Q: What does N12 give for monoclinic TlInSe<sub>2</sub>O<sub>6</sub>F<sub>2</sub> (Pm) (remark: doubtful: it includes the strain energy of another functional's geometry)?
A: The formation enthalpy is -1.22 eV/atom.

Task: estimate the DD-RSH-CAM result for trigonal Al<sub>3</sub>As<sub>3</sub>Si<sub>3</sub>Se<sub>2</sub>S (P31m).
Answer: computed band gap 1.98 eV

Q: What does MACE-MPA-0 (machine-learned potential) give for orthorhombic WAlS<sub>4</sub> (Cmmm) (sheared by +5.4% between the [100] and [001] axes) (remark: without LO-TO splitting)?
A: The maximum zone-center phonon frequency (no LO-TO splitting) is 431 cm-1.

In the lab, unstrained MgTe (phase not stated) shows a band gap of 3.49 eV.
Q: What does DSH give for NiAs-type magnesium telluride (sheared by +1.5% between the [1-100] and [11-20] axes)?
A: The computed band gap is 1.68 eV.